First-principles data

amorphous InGaZnO4 of low density (5.24 g/cm³), O atom (bonded to 3 In; to 4 In without the defect; 3.73 Å from the defect) at interstitial H (charge -1; as a hydroxyl; nearest metals Zn at 2.4 Å, Zn at 2.4 Å, Ga at 2.6 Å, In at 2.9 Å and In at 3.5 Å); r2SCAN (remark: such values missed their lab check; a learned potential made the glass; it may ionize in a larger cell; metals trap two of the electrons, and in HSE06 such forms are almost never as stable as charge +1); ¹⁷O QCC (C_Q) 4.88 MHz; asymmetry parameter η of the electric field gradient tensor 0.76